* amorphous indium-zinc oxide (5:1 In:Zn), O atom (bonded to 3 In and 1 Zn; 3.41 Å from the defect) at interstitial H (charge -1; as a hydroxyl; nearest metals Zn at 2.5 Å, Zn at 2.6 Å, In at 2.7 Å, In at 2.7 Å and In at 2.8 Å): DFT (r2SCAN) (remark: such values missed their lab check; a learned potential made the glass; it may ionize in a larger cell; metals trap two of the electrons, and in HSE06 such forms are almost never as stable as charge +1) NQCC C_Q for ¹⁷O -1.00 MHz, EFG asymmetry parameter η 0.67